According to HSE06, Al₂In₄P₅As in No. 25 has a theoretical widest gap near the Fermi level of 1.678 eV and a theoretical gap between filled and empty levels of 1.678 eV.